First-principles data

- AlAg2Ba(10-10) slab (space group P63/mmc), 11.9 Å thick film: r2SCAN meta-GGA density of states within about 0.2 eV of the Fermi level 0.615 states/eV per atom
- Hf4BaS8 (space group R-3m), neutral V_S center (site 1 of 2), 26-atom host supercell, chemical potentials taken from the elemental phases: r2SCAN meta-GGA defect formation energy 4.52 eV